Calculations on the Sc impurity in a Σ5(001) twist boundary of FCC Cu (solute in place of Cu, solute density per area 1.56 nm⁻²) with r²SCAN yield a d_min(Sc-Cu) of 2.70 Å, a Sc solute Bader net charge of 1.58 e and an increase in normal expansion over the pure, solute-free grain boundary of 0.11 Å.